First-principles data

Formula  Symmetry  experimental value  Theory  Formation energy [eV per atom]
hexagonal BaTa2Se4  P-6m2, hexagonal  -  r2SCAN+rVV10  -1.3
tetragonal Y2BeB2O7  P-421m, tetragonal  -  DFT-HSE06  -3.2
orthorhombic Ni5Ga3Ge2  Cmcm, orthorhombic  -  DFT-r2SCAN  -0.3
monoclinic silver antimony disulfide (AgSbS2)  C2/c, monoclinic  AgSbS2 (phase not stated): formation enthalpy = -103 kJ/mol, or -0.267 eV/atom (298 K, EMF)  DFT-HSE06  -0.2
defect chalcopyrite zinc indium selenide  -  -  r2SCAN+rVV10  -0.7
GdGaO3  Pnma  -  DFT-r2SCAN  -2.9
orthorhombic Fr3FeCl5  Cmcm, orthorhombic  -  r2SCAN+U+rVV10  -1.9
Li2CaYbBi2  P-3m1  -  DFT-r2SCAN  -0.9